At the DD-r2SCAN level, N on Si's site in β-Si3N4 (space group P63/m) (net spin 0 μB at charge -3 and 1 μB at charge -4, in a metastable form at charge -3) (remark: one charge is never the lowest (negative U); the same atoms are lower as another defect; an unsure charge correction) shows a (3-/4-) thermodynamic transition level above the valence band edge of 4.63 eV and a (3-/4-) thermodynamic transition level below the conduction band edge of 2.32 eV.
According to r2SCAN with HSE06 band edges, the boron interstitial in wurtzite beryllium oxide (remark: a lower state may be missing; the host's gap may be too narrow) has a (+/0) thermodynamic transition level above the valence band edge of 5.47 eV, a (+/0) thermodynamic transition level below the conduction band edge of 4.09 eV, a (0/-) thermodynamic transition level above the valence band edge of 6.85 eV and a (0/-) thermodynamic transition level below the conduction band edge of 2.71 eV.
According to DD-RSH-CAM + a hydrogenic model with r2SCAN's band mass, B on Zn's site in wurtzite ZnO (space group P63mc) (remark: the host's gap may be too wide; this method missed its lab check) has a (+/0) thermodynamic transition level above the valence band edge of 3.91 eV and a (+/0) thermodynamic transition level below the conduction band edge of 0.03 eV.
According to G0W0@r2SCAN + r2SCAN relaxation energies, Sb on Al's site in YAl3N4 (space group Cm) (an ordered alloy, on the 2a site with 4 N neighbours at a mean 1.96 Å) (remark: the host's gap may be too narrow; not converged with the cell's size; not checked against measurements) has a (0/2-) thermodynamic transition level above the valence band edge of 2.93 eV.
At the r2SCAN level, the zinc interstitial in zinc-blende Si0.5Ge0.5 (an ordered alloy, in its lowest form at each charge) (remark: one charge would lose its carrier to a band; not checked against measurements) shows a (2+/+) thermodynamic transition level above the valence band edge of -0.13 eV, a ∂(ε(+2/+1) − E_VBM)/∂P of -2 meV/GPa and a pressure coefficient of E_C − ε(+2/+1) of -16 meV/GPa.
At the HSE06 level, the palladium interstitial in t-zirconia (remark: a lower state may be missing; less sure for a partly filled d or f shell; the host's gap may be too narrow; this method missed its lab check) shows a (4+/2+) thermodynamic transition level above the valence band edge of 2.05 eV, a (4+/2+) thermodynamic transition level below the conduction band edge of 3.68 eV, a (2+/+) thermodynamic transition level above the valence band edge of 3.02 eV, a (2+/+) thermodynamic transition level below the conduction band edge of 2.72 eV, a (+/0) thermodynamic transition level above the valence band edge of 3.29 eV and a (+/0) thermodynamic transition level below the conduction band edge of 2.45 eV.
According to dielectric-dependent range-separated hybrid r2SCAN, Cl_Se in free-standing monolayer GaSe (remark: such values missed their lab check) has a (+/0) thermodynamic transition level above the valence band edge of 2.29 eV, a (+/0) thermodynamic transition level below the conduction band edge of 1.44 eV, an ε(+1/0) − E_vac of -4.50 eV, a (0/-) thermodynamic transition level above the valence band edge of 2.63 eV, a (0/-) thermodynamic transition level below the conduction band edge of 1.11 eV and an ε(0/-1) − E_vac of -4.16 eV.
According to r2SCAN with HSE06 band edges + a polaron self-interaction correction, In on Zr's site in HfZrO4 (space group P21) (an ordered alloy) (remark: the carriers may be the host's own; a charge may not be stable; the host's gap may be too narrow; the carriers probably lie mostly on the host's atoms; this method missed its lab check) has a (+/0) thermodynamic transition level above the valence band edge of 0.71 eV and a (+/0) thermodynamic transition level below the conduction band edge of 4.99 eV.
According to HISS, the carbon self-interstitial in 4H-silicon carbide (net spin 2 μB at charge 0 and 1 μB at charge -1, in a metastable form at charge 0) (remark: this method missed its lab check) has a (0/-) thermodynamic transition level above the valence band edge of 2.87 eV and a (0/-) thermodynamic transition level below the conduction band edge of 0.81 eV.
According to r2SCAN, interstitial Mg in amorphous Si3N4 (mean over cells' lowest sites) (remark: not checked against measurements; a learned potential made the glass; the guest binds to a flaw of the glass in some cells; a charge between them is left out, as it didn't stay on the guest) has a (2+/0) thermodynamic transition level above the valence band edge of 1.30 eV.
According to PBEsol on r2SCAN geometries, an extra Sc atom in hydrogenated amorphous silicon carbonitride (SiCN:H) with 39% H (mean over cells' lowest sites) (remark: not checked against measurements; the glass is a bond-switching model) has a (3+/+) thermodynamic transition level above the valence band edge of 0.02 eV and a (+/0) thermodynamic transition level above the valence band edge of 2.43 eV.
According to HSE06, a substitutional iridium atom in c-silicon (remark: spin-orbit coupling matters here, and is left out; less sure for a partly filled d or f shell) has a (+/0) thermodynamic transition level above the valence band edge of 0.55 eV and a (+/0) thermodynamic transition level below the conduction band edge of 0.59 eV. Experimentally, Si (Fd-3m) has a defect level below the conduction band of 0.62 eV (for Ir, donor, substitutional, DLTS).
At the DD-RSH-CAM level, substitutional lanthanum on the titanium site in rhombohedral barium titanate (space group R3m) (remark: less sure for a partly filled d or f shell; a lower state may be missing; a charge may not be stable; the carriers may be the host's own; this method missed its lab check) shows a (+/0) thermodynamic transition level above the valence band edge of 0.10 eV and a (+/0) thermodynamic transition level below the conduction band edge of 5.21 eV.
According to G0W0@r2SCAN + r2SCAN+rVV10 relaxation energies, substitutional lithium on the tungsten site in 2H-tungsten diselenide (space group P6_3/mmc) (remark: a lower state may be missing; a doubtful quasiparticle; not converged with the cell's size; not checked against measurements) has a (0/-) thermodynamic transition level above the valence band edge of 0.52 eV.
At the HSE06 level, substitutional selenium on the oxygen site in B-tantalum pentoxide (on the 8f site with 2 Ta neighbours at a mean 1.92 Å) (remark: the host's gap is unsure) shows a (4+/2+) thermodynamic transition level above the valence band edge of 2.72 eV, a (4+/2+) thermodynamic transition level below the conduction band edge of 2.04 eV, a (2+/0) thermodynamic transition level above the valence band edge of 2.82 eV and a (2+/0) thermodynamic transition level below the conduction band edge of 1.94 eV.
According to HSE06, the copper interstitial in monoclinic hafnium oxide (net spin 1 μB at charge 0 and 0 μB at charge -1) (remark: one charge is never the lowest (negative U)) has a (0/-) thermodynamic transition level above the valence band edge of 4.72 eV and a (0/-) thermodynamic transition level below the conduction band edge of 0.99 eV.